{"compound": "Ca2AgCu2", "space_group": "C2/c", "system": "(010) surface, 5.6 Å film", "method": "r²SCAN", "workfunction [eV]": 3.06}
{"compound": "Cu2In", "space_group": "Cmcm", "system": "(001) surface, 8.5 Å film", "method": "r2SCAN+D4", "workfunction [eV]": 4.47}
{"compound": "FeSbSe", "space_group": "P21/c", "system": "(010) surface, 9.0 Å film", "method": "WC", "workfunction [eV]": 4.57}
{"compound": "ZnRhY", "system": "film, in (10-10) orientation,, ~12 Å thick, indexed on the ordered crystal's axes, outermost Rh replaced by Co", "method": "HSE", "workfunction [eV]": 3.00}
{"compound": "(101)-oriented tetragonal InTe surface", "space_group": "#140", "system": "10.8 Å thin film", "method": "MS2", "workfunction [eV]": 4.22}
{"compound": "(100)-oriented tetragonal GaNi3Pt4 surface", "space_group": "#139", "system": "7.7 Å thin film", "method": "r²SCAN", "remark": "doubtful", "workfunction [eV]": 5.00}
{"compound": "(10-10)-oriented trigonal Al2AgAu2Mg surface", "space_group": "#164", "system": "11.6 Å thin film", "method": "N12", "workfunction [eV]": 4.43}
{"compound": "(110)-oriented monoclinic Fe2La2P2N surface", "space_group": "#12", "system": "3.5 Å thin film", "method": "HSE", "workfunction [eV]": 2.41}